First-principles data

amorphous In-Ga-Zn oxide (In:Ga:Zn = 3:2:1), In atom (bonded to 5 O; 3.04 Å from the defect) at interstitial H (charge +1; as a hydroxyl; nearest metals In at 2.6 Å, In at 2.6 Å, Ga at 2.6 Å, Ga at 2.7 Å and In at 3.0 Å) / r²SCAN (remark: such values missed their lab check, which had only other elements; a learned potential made the glass) / quadrupole coupling C_Q of ¹¹⁵In 232 MHz / field-gradient asymmetry η 0.78
amorphous In-Ga-Zn-O (In:Ga:Zn = 1:4:1), In atom (bonded to 6 O; to 5 O without the defect; 3.17 Å from the defect) at an O vacancy holding one H (charge -1; as H on metal; the missing O was bonded to 1 In and 2 Ga; nearest metals In at 1.7 Å, Ga at 1.9 Å, Ga at 1.9 Å, Ga at 3.2 Å and Ga at 3.6 Å) / LAK on r2SCAN geometries (remark: such values missed their lab check, which had only other elements; a learned potential made the glass; metals trap two of the electrons, and in HSE06 such forms are almost never as stable as charge +1) / quadrupole coupling C_Q of ¹¹⁵In -113 MHz